{"formula": "gaseous NiOI", "case": "name: iodooxonickel", "xc": "CCSD(T)//ωB97X-D3(BJ)", "remark": "not checked against measurements; includes a large, rough spin-orbit shift", "vertical ionization energy [eV]": 9.60}